* Ti5Sn3 in P63/mcm, (0001) surface: DFT-r2SCAN adsorption energy of Cl by r2SCAN -2.69 eV, adsorption energy of OH by r2SCAN -2.60 eV, adsorption energy of Cl less that of OH by r2SCAN -0.08 eV